DFT results

When the etch step (*O)SiCl3 + HCl(g) → *OH + SiCl4(g) (HCl breaking the last Si-O back bond; once the site has reacted with 1 HCl) on geminal-silanol-terminated α-quartz SiO₂(0001) (9.7 OH nm⁻²) (simulation cell of 1.44 nm²) is calculated with r2SCAN+rVV10 (remark: not checked against measurements), the binding energy of the reactant to the surface (negative if bound) is -0.38 eV, the overall reaction energy (isolated reactants to isolated products) is 0.09 eV, the energy of reaction from infinitely separated reactants to surface-bound products prior to desorption is -0.45 eV and the desorption energy of the gas-phase product is 0.54 eV.
When substitutional Zn on the Si site at the interstitial-type Frank partial dislocation in elemental silicon [Fd3̄m, no. 227] (Burgers vector 1/3⟨111⟩, line along ⟨110⟩, fault plane (111), core structure: 5/7 ring, with every atom fourfold, one defect per 15.4 Å of line) is calculated with HSE06 on r2SCAN geometries (remark: the same calculation in r2SCAN missed its lab check), the Eb to the dislocation (Eb > 0 attractive), EF − E_VBM = 0.19 eV is 2.48 eV and the Eb to the dislocation (Eb > 0 attractive), EF − E_VBM = 0.8 eV is 1.76 eV.
When the recoil ejection of HfF5 from the surface of monoclinic HfO₂(1̄11), starting from the bare surface, with 2 F put in place of O at 10.7 per nm² (HfF₅ with its shared ligands kicked outward normal to the surface, its Hf bonded to 2 surface F atoms and its F atoms making 3 bonds to surface Hf, Hf 1.89 Å under the uppermost atom, 1.31 nm², 0 K) is calculated with PBEsol on r2SCAN geometries (remark: not checked against measurements), the unrelaxed removal energy of neutral HfF₅ (all atoms fixed) is 12.89 eV.
When an N atom (bonded to 1 H at 1.03 Å, 2 Si at 1.84 to 2.10 Å and 1 Ga at 2.03 Å; 3.4 Å from the defect's centre; 1.3 Å into the amorphous Si3N4 from the interface at the metal face (0001) of Al0.25Ga0.75N) at a Ga dangling bond (backed by three N) (charge -1; 0.5 Å into the Al0.25Ga0.75N from the interface at the metal face (0001) of Al0.25Ga0.75N) in a stack of Al₀.₂₅Ga₀.₇₅N with Si₃N₄ films on its polar faces is calculated with PBEsol ΔSCF on HSE06 geometries (remark: atoms' shifts narrowly missed their lab check; one small model of the interface; the defect has rebonded away from its first site; includes this model's interface dipole), the shift in the nitrogen 1s core-electron binding energy from its mean inside the pristine Al₀.₂₅Ga₀.₇₅N is 0.47 eV, the initial-state contribution to the N 1s core-level shift relative to the mean line position inside defect-free Al₀.₂₅Ga₀.₇₅N is 0.21 eV and the screening contribution to the N 1s core-level shift, referenced to the average inside the Al₀.₂₅Ga₀.₇₅N without the defect is 0.26 eV.
We ran DFT-HSE06 on an interstitial H defect in the near-interface region of model 2 of the SiO₂/Si(001) stack (amorphous SiO₂ layer, 3.9 Å away from interface 1, bonded to 1 hydrogen atom(s) when the charge is +1 and 1 when it is -1) (remark: one site in one model; its rebonding leaves an atom further out short of a bond; the defect moves or rebonds away from this site; this method missed its lab check) and found that its vertical trap level ET − EV(Si) for charge 0 → +1 is 0.04 eV, its E_relax after vertical transition (0 → +1) is 0.19 eV and its configuration-coordinate difference ΔQ between the +1 and 0 charge states is 2.1 amu^½ Å.
We ran RPBE//rev-vdW-DF2 on adsorbed SiCl₄ on Si-terminated Mo₃Si(110) carrying 4.4 pre-adsorbed Cl per nm² (in-plane cell area 1.35 nm²) (remark: the same calculation in rev-vdW-DF2 missed its lab check on clean surfaces) and found that its adsorbate binding energy (negative = attractive) is 0.51 eV.
When an O atom (of a hydroxyl; neighbours Ga at 1.94 Å (which has 5 O), In at 2.29 Å (6 O), In at 2.62 Å (6 O); H at 0.972 Å; 0.97 Å from the defect) at interstitial H (charge +1; as a hydroxyl; nearest metals Ga at 2.5 Å, In at 2.7 Å, Ga at 2.9 Å, In at 3.1 Å and Zn at 3.1 Å) in a-InGaZnO₄ obtained at a quenching rate of 3 K ps⁻¹ is calculated with r2SCAN ΔSCF (remark: a learned potential made the glass; without the cell's charged background, about 0.2 eV higher per unit of positive charge), the ΔEB(O 1s) with respect to the pristine-film O average is 1.38 eV.
When Rh(acac)3* -> Rh(CH₃C(O)CHC(CH₂)O)(acac)2* + H* on Rh(211), Si precoverage 4.5 per nm² (1.78 nm² cell, acac: acetylacetonate) is calculated with harmonic transition-state theory on RPBE//rev-vdW-DF2 (remark: may be too fast, as any rise to the separated fragments isn't counted; the reactant is unbound in this method, so this means little), the 200 °C forward rate constant, log10(k/s⁻¹) is 7.6, the 300 °C forward rate constant, log10(k/s⁻¹) is 8.5 and the 400 °C forward rate constant, log10(k/s⁻¹) is 9.2.
We ran RPBE//rev-vdW-DF2 on the decomposition of surface-bound HCHO to surface-bound HCO and H on Ru(0001) with 2.9 coadsorbed PF₃ per nm² (in-plane cell area 1.02 nm²) (remark: not checked against measurements) and found that its ΔE of reaction with adsorbates at infinite separation is -0.33 eV.
We ran r2SCAN+rVV10//rev-vdW-DF2 on HCOOH* dissociation into HCO* and OH* on Mo(321) with 3.6 preadsorbed N(CH₃)₂ per nm² (in-plane cell area 1.11 nm²) (remark: not checked against measurements) and found that its ΔE of reaction with adsorbates at infinite separation is -1.87 eV.
We ran r2SCAN+rVV10 on the band of the scissor of NH2 bonded to Si (3 modes per cell) at the reacting site before the step N-H* + Mo(NtBu)2(NMe2)2 → N-Mo(NtBu)2(NMe2)* + HNMe2 on β-Si₃N₄(0001) covered with NH₂ (6.0 nm⁻²) and NH (6.0 nm⁻²) (in-plane cell area of 1.5 nm²) (remark: not checked against measurements) and found that its per-cell infrared absorption intensity for light polarized normal to the surface is 94 km/mol.
When the reaction of the F⁻ anion with Si(GeH₃)(OH)₂–GeH₃ (model compound for SiGe) that cleaves the Si–Ge linkage in water (etchant at 1 mol/L, no additional explicit waters, associative path) is calculated with LC-ωPBE-D3(BJ)/SMD//B3LYP-D4 (remark: this method missed its lab check; with so few waters the separated reactants lie too high, so the etchant seems too reactive), the ΔG of the reactant complex vs. separated reactants (25 °C) is -35.7 kJ mol⁻¹, the ΔG of TS1 for Si-F bond formation at 25 °C with respect to the separate reactants is -11.1 kJ mol⁻¹, the ΔG for forming the first intermediate, an adduct, from the separate reactants at 25 °C is -42.0 kJ mol⁻¹, the G(INT2) − G(separated reactants) at 25 °C (bond broken, new group on the center) is -47.1 kJ mol⁻¹, the Gibbs free energy of TS3 (H transfer) relative to the separated reactants at 25 °C is -36.7 kJ mol⁻¹ and the relative Gibbs energy of the post-reaction complex (25 °C, separated reactants as zero) is -111.3 kJ mol⁻¹.
When the bimolecular gas-phase O-transfer step from RhH(PF₃)₃ + N₂O to RhH(O)(PF₃)₃ + N₂ is calculated with ωB97X-D3(BJ) (remark: a species has a lower, rearranged form; a species is a high-lying triplet, not what would really form), the change in entropy from reactants to products at 298 K and 1 bar is 9.0 J/(mol K) and the zero-point vibrational energy contribution to the heat of reaction is -9.8 kJ mol⁻¹.
When a Zn atom (bonded to 5 O; to 4 O without the defect; 3.57 Å from the defect) at an O vacancy holding one H (charge -1; as H on metal; the missing O was bonded to 3 In and 1 Zn; nearest metals In at 1.8 Å, In at 2.1 Å, Zn at 2.2 Å, In at 2.3 Å and Ga at 3.2 Å) in a-InGaZnO (In:Ga:Zn = 2:1:1) is calculated with DFT-r2SCAN (remark: not checked against measurements; a learned potential made the glass; it may ionize in a larger cell; metals trap two of the electrons, and in HSE06 such forms are almost never as stable as charge +1; without the cell's charged background, about 0.2 eV higher per unit of positive charge; with the core hole its sign may differ), the initial-state Zn 1s core-level binding energy shift relative to the Zn average in the defect-free film is -0.19 eV and the Zn 1s binding energy shift in the initial-state approximation, relative to the same atom without the defect is 0.06 eV.
We ran DFT-r2SCAN on an extra He atom in amorphous WSi2 (in one cell, at the most stable site, with nearby atoms Si 2.55, Si 2.64, Si 2.68, Si 2.69, Si 2.71, Si 2.73, Si 2.75, W 2.96, W 3.39, W 3.41, W 3.44, W 3.45, W 3.55, W 3.61, W 3.76 Å away) (remark: a most stable site has a host atom moved to another place, and a lower one may have been missed; a learned potential made the glass) and found that its net Bader charge of the helium atom is -0.07 e, its estimated helium partial volume v_He is 5.6 Å^3 and its largest displacement magnitude among host atoms (on Si) is 3.00 Å.
When the gas-phase protolysis Al(C2H5)2(CH3O) + CH3OH → Al(C2H5)(CH3O)2 + C2H6 is calculated with PBE0-D3(BJ)//ωB97X-D3(BJ), the 298 K reaction enthalpy is -141.0 kJ mol⁻¹.
When the reaction Ge-Se + HF → Ge-F + H-Se of one molecule with one Ge-Se bond in GeSe₂ with an amorphous structure (scission of a representative 2.41 Å bond, with 4 Se around the attacked germanium and 2 Ge subtending 103° at the leaving selenium) is calculated with r2SCAN on r2SCAN+rVV10 geometries (remark: not checked against measurements; a learned potential made the glass; includes a lasting rearrangement of the glass), the insertion energy of the intact molecule from the gas phase to a site beside the bond in the empty glass is -0.15 eV.
When the aqueous cleavage of the Si-N bond of SiF3-NHSi(NH2)3 (a cluster model of silicon nitride) by acid hydrolysis with H3O⁺ (3 further explicit waters, etchant at 1 mol/L, associative path) is calculated with ωB97M-V/C-PCM//B3LYP-D4 (remark: this method missed its lab check; the change with temperature is unreliable; ωB97M-V's Si-N barriers are far below those from measured etch rates), the base-10 logarithm of the per-bond Eyring rate in s⁻¹ at 80 °C and an etchant concentration of 1 mol L⁻¹ is 7.0 and the base-10 logarithm of the per-bond Eyring rate in s⁻¹ at 160 °C and an etchant concentration of 1 mol L⁻¹ is 8.0.
We ran harmonic transition-state theory on RPBE//rev-vdW-DF2 on the reaction Ir(EtCp)* → Ir* + (EtCp)* on Ir(100) (remark: DFT didn't follow the whole path) and found that its 200 °C forward rate constant, log10(k/s⁻¹) is -6.1, its 300 °C forward rate constant, log10(k/s⁻¹) is -2.8, its 400 °C forward rate constant, log10(k/s⁻¹) is -0.4 and its lg(k_rev/s⁻¹) at 300 °C, site-normalised, unit coverages is 1.7.
We ran rev-vdW-DF2 on the dissociation of adsorbed CoH into adsorbed Co and adsorbed H on Co/Si-terminated CoSi₂(110) and found that its Co–H distance in the transition state, breaking bond is 2.64 Å, its transition-state imaginary-mode wavenumber with immobile slab atoms, sign dropped is 144 1/cm, its Bader charge on the adsorbate in the transition state (net) is -0.48 e and its zero-point energy correction to the forward activation energy is -0.04 eV.
When a single Pt adatom on Ag(100) is calculated with transition-state theory on r2SCAN+rVV10 (remark: this method missed its lab check on barriers; the prefactor is assumed, and may be tenfold off), the Γex per path for adatom exchange with a surface atom at 25 °C is 48000 s⁻¹, the Γex per path for adatom exchange with a surface atom at 100 °C is 1.7e+06 s⁻¹, the Γex per path for adatom exchange with a surface atom at 250 °C is 9.9e+07 s⁻¹ and the Γex per path for adatom exchange with a surface atom at 400 °C is 9.5e+08 s⁻¹.
We ran r2SCAN+rVV10 on a Ru atom (in O3Ru; bonded to 3 O, and to Al of the surface) of reacted RuO4 (split into O3Ru (on Al) and O (on Al)) on clean (111) surface of aluminum (surface concentration Γ = 0.91 nm⁻²) (remark: other products may be lower) and found that its Ru-O bond length (min) is 1.69 Å, its max. Ru-O bond distance is 2.03 Å, its r(Ru_ads–Al_surf) is 2.34 Å and its height h above the top non-H atom of the adsorbate-free slab is 1.9 Å.
We ran r2SCAN+rVV10//rev-vdW-DF2 on the reaction RuF5* → RuF4* + F* on Ru/Si-terminated CsCl-type RuSi(110) precovered with 14.4 Si per nm² (0.97 nm² cell) (remark: the same calculation in rev-vdW-DF2 missed its lab check on clean surfaces' barriers; an adsorbed state may be short-lived; it may split as it lands; no saddle was found on the path; further bonds break past the saddle) and found that its maximum energy along the proposed reaction path, relative to the adsorbed reactant is 0.00 eV.
When Be diffusion via vacancies in tantalum(III) nitride [P6̄m2, no. 187] (replacing nitrogen, with a nitrogen-site vacancy as its partner) is calculated with DFT-r2SCAN (remark: not checked against measurements; may not be converged with the cell's size), the vacancy–solute binding energy, positive for attraction is 0.83 eV.